Simulation summary

NaLiSc2Hf4S12 (space group Cm) was studied in DFT (r2SCAN), where its bulk modulus equals 31 GPa.

The (112) surface of TiW3 (space group Immm) was studied in DFT (r2SCAN), where its surface energy equals 3.08 J/m2.

Within DFT (r2SCAN), Mn2GaO6 (space group Pnma) is found to have a largest atomic moment of 2.34 μB, a magnetisation of 0.64 T, a size of the spin polarisation at Fermi level of 100 % and a lead of parallel spins over the best other order of 6 meV per magnetic atom.

Within r2SCAN+rVV10, the (101) surface of K5In(CN2)3 (space group P1) is found to have a surface energy of 0.32 J/m2.

Within hybrid DFT (HSE06), Zn$_{23}$SnTe$_{24}$ (space group P$\bar{4}$m2, #115) is found to have a calculated band gap of 0.74 eV.

CeThO$_{4}$ (space group R$\bar{3}$m, #166) was studied in hybrid DFT (HSE06), where its calculated band gap equals 3.56 eV.

CsXe$_{34}$I (space group P$\bar{6}$m2, #187) was studied in rev-vdW-DF2, where its density equals 3.77 g/cm³ and its energy above competing phases equals 59 meV/atom.

AgBe2InTe4 (space group I-4) was studied in r2SCAN+rVV10, where its formation energy equals -0.37 eV/atom.

Within r2SCAN+rVV10, SbI (space group C2/m, #12) is found to have a formation energy of -0.22 eV/atom.

Within r2SCAN+U, the (01-12) surface of Al3MoO6 (space group R3) is found to have a surface energy of 1.71 J/m2.

A neutral missing O atom in Ti$_{3}$VO$_{6}$ (space group Pc, #7) was studied in DFT (r2SCAN), where its change of the net moment by a vacancy equals 0.18 μB.

Within hybrid DFT (HSE06), Nb$_{5}$V$_{7}$O$_{30}$ (space group P2, #3) is found to have a calculated least direct gap of 2.98 eV.

Li$_{8}$InO$_{6}$ (space group R$\bar{3}$, #148) was studied in DFT (r2SCAN), where its largest atomic moment equals 0.15 μB, its magnetisation equals 0.09 T and its size of the spin polarisation at Fermi level equals 100 %.

Within DFT (r2SCAN), the (311) Tb$_{5}$ZrN$_{6}$ surface (space group C2/m, #12) is found to have a surface energy of 1.18 J/m2.

Ba$_{3}$O$_{2}$(O$_{2}$) (space group P6$_{3}$/mmc, #194) was studied in DFT (r2SCAN), where its volume equals 23.1 Å³/atom.

the (130) K$_{2}$ZnSe$_{2}$ surface (space group Ibam, #72) was studied in DFT (r2SCAN), where its surface energy equals 0.26 J/m2.

Within DFT (r2SCAN), the (111) surface of Cu16Cd7PdSi8Te8S24 (space group Cm) (remark: may be polar) is found to have a surface energy of 0.41 J/m2.

The (0001) surface of Hf2CSb2 (space group P-3m1) was studied in the study of adsorption in HSE06 (starting from r2SCAN's structures), where its adsorption energy of H by HSE06 equals 0.72 eV.

Within hybrid DFT (HSE06), NaAg3HfTe4 (space group P-43m) is found to have a calculated band gap of 2.45 eV.

Mg$_{6}$Cd$_{2}$InSe$_{9}$ (space group P1, #1) was studied in HSEsol, where its volume equals 26.5 Å³/atom.

GdYGaHf$_{3}$N$_{3}$ (space group C2/m, #12) was studied in DFT (r2SCAN), where its volume equals 15.8 Å³/atom.

Within hybrid DFT (HSE06), BaCo$_{2}$F$_{6}$ (space group Fm$\bar{3}$m, #225) is found to have a calculated band gap of 5.01 eV.

Within RPBE against the same mixture relaxed again, MgVOsIr (space group F-43m) (compare: mixture) is found to have an energy in RPBE above the mixture of its competing phases of 53 meV per atom.

ThOs$_{2}$P$_{2}$ (space group P3$_{2}$21, #154) was studied in r2SCAN+rVV10, where its volume equals 17.9 Å³/atom.